Calculated properties

When LaMg2Bi2 (Cmcm) is calculated with r2SCAN+rVV10, the average imaginary part of the interband relative permittivity (800–2500 nm) is 23.

We ran DFT (r2SCAN) on La2CuAu3Zn4 (P-4m2) and found that its average Bader charge of La is 1.64 e, its average Bader charge of Cu is -0.35 e, its average Bader charge of Au is -1.18 e and its average Bader charge of Zn is 0.15 e.

We ran DFT (r2SCAN) on CrAu12Zn3 (P4/mmm) and found that its average Bader charge of Cr is 1.00 e, its average Bader charge of Au is -0.26 e and its average Bader charge of Zn is 0.70 e.

We ran DFT (r2SCAN) on La2Pt3CuAs4 (P-4m2) and found that its unscreened free-carrier plasma energy ħω_p is 3.52 eV, its lowest principal unscreened plasma frequency is 2.36 eV, its lowest volume plasmon energy Ep is 14.83 eV, its opaque-surface solar absorptance α_sol is 47 %, its T_vis of a 10 nm film is 28 % and its spectral width of the hyperbolic regime is 0.00 eV.

We ran DFT (r2SCAN) on CaMg3Ni (Cmmm) and found that its unsigned quadrupole coupling constant (QCC) of Ni is 8.99 MHz and its highest Ni NQR frequency is 4.52 MHz.

We ran hybrid DFT (HSE06) on ThPaV2O8 (I-4) and found that its computed smallest valence-to-conduction band separation at the same k-point is 2.31 eV and its computed E_gap with SO coupling is 2.13 eV.

We ran r2SCAN+rVV10 shifted to the HSE06 gap on K-form P4N4Cl8 and found that its E_onset (direct absorption, α = 1/μm) is 6.01 eV, its computed blueshift of the absorption onset from the bandgap is 0.57 eV, its E_onset (direct absorption, α = 10/μm) is 6.42 eV, its 589 nm absorption coefficient due to k-conserving transitions is 0.00 per μm and its ideal PCE at 0.5 μm absorber thickness (direct transitions only) is 0.0 %.

We ran DFT (r2SCAN) on K2Y4Cu4Se9 (C2/m) and found that its average Bader charge of K is 0.82 e, its average Bader charge of Y is 1.94 e, its average Bader charge of Cu is 0.34 e and its average Bader charge of Se is -1.20 e.

We ran r2SCAN+rVV10 on Cu(SCN)2 (P-1) and found that its formation energy from the elements is 0.24 eV per atom.

We ran DFT (r2SCAN) on VMnSb (F-43m) and found that its reflection dip wavelength λ_dip is 530 nm and its reflectivity at the bottom of the spectral dip is 38 %.

We ran DFT (r2SCAN) on Sr2YRh4Sn3 (P-4m2) and found that its electric field gradient (EFG) Vzz at strontium nuclei is 1.79 ×10²¹ V/m², its (Vxx − Vyy)/Vzz at the Sr site is 0.65, its unsigned quadrupole coupling constant (QCC) of Sr is 13.2 MHz, its highest Sr NQR frequency is 2.12 MHz, its electric field gradient (EFG) Vzz at yttrium nuclei is 9.10 ×10²¹ V/m² and its (Vxx − Vyy)/Vzz at the Y site is 0.00.

We ran r2SCAN+rVV10 on C4H10N4Si (P2_1) and found that its electric field gradient (EFG) Vzz at silicon nuclei is 8.72 ×10²¹ V/m² and its (Vxx − Vyy)/Vzz at the Si site is 0.02.

When NaGaHfCl6 (P-31c) is calculated with r2SCAN+rVV10, the average electron effective mass is 1.20 m₀.

When BiScO3 (bismuth scandium oxide) (Pcca) is calculated with DFT (r2SCAN), the avg. Bader vol. (Bi) is 20.2 Å3, the avg. Bader vol. (Sc) is 9.5 Å3 and the avg. Bader vol. (O) is 15.3 Å3.

When DL-alanine (C3H7NO2) is calculated with r2SCAN+rVV10, the electric field gradient (EFG) Vzz at nitrogen nuclei is 2.68 ×10²¹ V/m², the (Vxx − Vyy)/Vzz at the N site is 0.30, the unsigned quadrupole coupling constant (QCC) of N is 1.32 MHz and the highest N NQR frequency is 1.09 MHz.

When NaYZnSe3 (P2_1/m) is calculated with r2SCAN+rVV10 shifted to the HSE06 gap, the n(589 nm) at 37° from c is 2.41, the index of refraction at 589 nm along a principal axis tilted 50° from a is 2.54 and the refractive index nb at 589 nm is 2.56.